First-principles data

Calculations on the (110) surface of NiCuTe (F-43m) (6.1 Å film) with GGA-PBEsol yield a surface formation energy of 1.0 J/m^2.
With GGA-PBEsol, we obtain for Pd7SnP2Te2 (I4/mmm) a bulk modulus of 129 GPa.